Compound	Space group	Case	Method	Smallest nearest-neighbour separation between copper atoms [angstrom]	Closest Cu···Ni contact [angstrom]	Closest Cu···Al contact [angstrom]	Smallest nearest-neighbour separation between nickel atoms [angstrom]	Closest Ni···Al contact [angstrom]	Smallest nearest-neighbour separation between aluminum atoms [angstrom]
NiAl	Pm-3m	randomly placed Cu atoms on Ni sites, 6.1 per 100 lattice sites, or 12% of the Ni sites	DFT-PBEsol	2.84	2.82	2.48	2.82	2.44	2.79